PET-MAD-S 1.6 (machine-learned potential) gives Sc2CF2 (space group P-3m1) a bulk modulus of 56 GPa.

PBEsol gives Ag2Se (space group P212121) a bulk modulus of 73 GPa.

HISS predicts that KIBr$_2$ (space group P6$_3$/mmc, no. 194) has a bulk modulus of 8 GPa.

PET-MAD-S 1.6 (machine-learned potential) gives ordered Sc$_{0.625}$Al$_{0.375}$N (space group R$\bar{3}$m, no. 166) a bulk modulus of 216 GPa.

PBEsol predicts that KNaSn2Bi2 (space group P4mm) has a bulk modulus of 20 GPa.

PBEsol predicts that HfMo$_2$PtS$_8$ (space group C2/m, no. 12) has a bulk modulus of 49 GPa.

MACE-MPA-0+D3(BJ) (machine-learned potential) predicts that LiScNiPb (space group F$\bar{4}$3m, no. 216) has a bulk modulus of 107 GPa.

PET-OMat-S (machine-learned potential) gives MgNb$_2$B$_6$ (space group P6/mmm, no. 191) a bulk modulus of 218 GPa.

vdW-DF3-opt1 predicts that AgAlTe$_2$ (space group P4$_2$/m, no. 84) has a bulk modulus of 13 GPa.

PET-OMat-S+D3(BJ) (machine-learned potential) gives Cd$_7$S$_2$Se$_2$Te$_3$ (space group R3m, no. 160) a bulk modulus of 46 GPa.

PET-MAD-S 1.6 (machine-learned potential) gives ordered Sn$_{0.75}$Ge$_{0.25}$S$_2$ (space group P1, no. 1) a bulk modulus of 13 GPa.

PET-OMat-S (machine-learned potential) gives Sr$_3$CaPt$_6$Cu$_2$ (space group R3m, no. 160) a bulk modulus of 103 GPa.

PET-MAD-S 1.6 (machine-learned potential) gives ZrRhPdAu (space group Pmmm, no. 47) a bulk modulus of 168 GPa.

PBEsol predicts that MgLaAg2Ga2 (space group P-3m1) has a bulk modulus of 76 GPa.

PBEsol predicts that ZnMg$_4$Se$_2$Te$_3$ (space group I$\bar{4}$m2, no. 119) has a bulk modulus of 43 GPa.

PBEsol gives Zr$_3$TiZn$_2$N$_2$ (space group Pm, no. 6) a bulk modulus of 140 GPa.

HSE06 predicts that RhAuAg$_4$ (space group Pmmm, no. 47) has a bulk modulus of 110 GPa.

PET-OMAD-S (machine-learned potential) predicts that HgAl$_2$Se$_2$ (space group R$\bar{3}$m, no. 166) (remark: doubtful: it relaxed to a cell whose proportions differ from the given one's by over 8%) has a bulk modulus of 21 GPa.

PBEsol gives BaAu$_2$B$_2$ (space group I4/mmm, no. 139) a bulk modulus of 66 GPa.

HSE06 gives Sc$_3$CuO (space group Pm$\bar{3}$m, no. 221) a bulk modulus of 109 GPa.

PET-OMat-S (machine-learned potential) predicts that Zr$_8$MgAl (space group P4/m, no. 83) has a bulk modulus of 78 GPa.

SevenNet-l3i5+D3(BJ) (machine-learned potential) gives Ca4MgTe4S (space group Immm) a bulk modulus of 46 GPa.

PBEsol gives HfTiNi$_3$W (space group R3m, no. 160) a bulk modulus of 203 GPa.

MACE-MPA-0 (machine-learned potential) predicts that Sr$_2$YBiO$_6$ (space group C2/m, no. 12) has a bulk modulus of 114 GPa.

PET-OMat-S (machine-learned potential) predicts that SbInF$_6$ (space group R$\bar{3}$, no. 148) has a bulk modulus of 15 GPa.

MACE-MPA-0+D3(BJ) (machine-learned potential) predicts that Bi$_2$Se$_2$IBr (space group Pm, no. 6) has a bulk modulus of 24 GPa.

PBEsol predicts that Sc4AsTe3 (space group Cmmm) has a bulk modulus of 73 GPa.

PBEsol predicts that FeB-type HfSi has a bulk modulus of 162 GPa.

PET-MAD-S 1.6 (machine-learned potential) gives TaAgCu$_2$ (space group Fm$\bar{3}$m, no. 225) a bulk modulus of 162 GPa.

PBEsol predicts that Rb$_2$SnZn$_2$Te$_4$ (space group C2/m, no. 12) has a bulk modulus of 23 GPa.

r2SCAN gives RhCu2Al4 (space group Cmmm) a bulk modulus of 141 GPa.

AFQMC predicts that zinc blende CaO has a bulk modulus of 80 GPa. In the lab, CaO (Fm-3m) shows a bulk modulus of 112.5 GPa (adiabatic).